Calculated properties

| formula | symmetry | theory | result |
|---|---|---|---|
| AuIn$_3$ | P4/mmm | PBE | mean density of states in a window of roughly ±0.2 eV centred on E$_F$ 0.418 states/eV per atom; avg. Fermi velocity v$_F$ 9.702 10⁵ m/s; G$_H$ 5.56 GPa; E$_{Hill}$ 15.89 GPa; elastic stiffness c11 48.52 GPa; elastic stiffness c12 35.87 GPa |
| In$_2$BP$_3$ | P3m1 | PBEsol | mean density of states in a window of roughly ±0.2 eV centred on E$_F$ 0.029 states/eV per atom; G$_H$ 31.49 GPa; E$_{Hill}$ 83.23 GPa; elastic stiffness c11 102.9 GPa; elastic stiffness c12 59.20 GPa; elastic stiffness c13 49.98 GPa |